Computed values

[PET-OMAD-S (machine-learned potential)] Y2ZrP3 (I4/mmm, No. 139): volume = 20.4 Å³ per atom
[DFT-LDA] CdZn3S4 (Amm2, No. 38): volume = 19.9 Å³ per atom